Calculated properties

La₂YInN in P4/mmm, tetragonal was studied in r2SCAN+rVV10, where its elastic modulus c11 equals 153 GPa, its elastic modulus c12 equals 29.0 GPa, its elastic modulus c13 equals 46.6 GPa, its elastic modulus c33 equals 147 GPa, its elastic modulus c44 equals 57.4 GPa and its elastic modulus c66 equals 34.9 GPa.
Within r2SCAN+rVV10, C₁₀H₂₈Cl₄P₄Si in P1̄, triclinic is found to have an elastic modulus c45 of 1.0 GPa, an elastic modulus c46 of -1.8 GPa and an elastic modulus c56 of -1.4 GPa.
Within r2SCAN, Sc₄Sb₃As in Cmmm, orthorhombic is found to have an elastic modulus c11 of 132 GPa, an elastic modulus c12 of 28.0 GPa, an elastic modulus c13 of 65.0 GPa, an elastic modulus c22 of 168 GPa, an elastic modulus c23 of 28.6 GPa and an elastic modulus c33 of 129 GPa.
Mg₂FeRuGe₂ in Ibam, orthorhombic was studied in r2SCAN, where its elastic modulus c44 equals 40.7 GPa, its elastic modulus c55 equals 47.7 GPa and its elastic modulus c66 equals 43.9 GPa.
reedmergnerite (NaSi₃BO₈) was studied in r2SCAN, where its elastic modulus c44 equals 60.1 GPa, its elastic modulus c55 equals 40.4 GPa, its elastic modulus c66 equals 39.5 GPa, its elastic modulus c14 equals 0.5 GPa, its elastic modulus c15 equals 14.8 GPa and its elastic modulus c16 equals 8.0 GPa.
Mn5P4 in I4/m was studied in r2SCAN, where its elastic modulus c11 equals 84.9 GPa, its elastic modulus c12 equals 19.5 GPa, its elastic modulus c13 equals 22.3 GPa, its elastic modulus c33 equals 97.3 GPa, its elastic modulus c44 equals 58.5 GPa and its elastic modulus c66 equals 60.9 GPa.
Ba2Mg3In5 in P-4m2 was studied in r2SCAN, where its elastic modulus c11 equals 71.4 GPa, its elastic modulus c12 equals 13.1 GPa, its elastic modulus c13 equals 26.7 GPa, its elastic modulus c33 equals 66.6 GPa, its elastic modulus c44 equals 30.1 GPa and its elastic modulus c66 equals 23.7 GPa.
Ba₂Mn₂As₂O in C2/m, monoclinic was studied in r2SCAN, where its elastic modulus c46 equals 6.1 GPa.
V₃O₂Te₄ in C2/m, monoclinic was studied in r2SCAN+rVV10, where its elastic modulus c46 equals 4.5 GPa.
Within r2SCAN, G-phase Mg₆Ni₁₆Si₇ is found to have an elastic modulus c11 of 267 GPa, an elastic modulus c12 of 115 GPa and an elastic modulus c44 of 91.6 GPa.
Within r2SCAN, Y₆Mg₂₃Sb in Fm3̄m, cubic is found to have an elastic modulus c11 of 57.2 GPa, an elastic modulus c12 of 38.3 GPa and an elastic modulus c44 of 35.5 GPa.
La₅AlTe₄ in I4/m, tetragonal was studied in r2SCAN+rVV10, where its elastic modulus c16 equals 22.7 GPa.